| crystal | space group | theory | energy relative to the composition-weighted average of Bi₂S₃ and Bi₂Se₃ in their R3̄m forms [meV/atom] |
|---|---|---|---|
| Bi₂Se₂S | P2/m | PET-OMat-S+D3(BJ) (machine-learned potential) | 11.60 |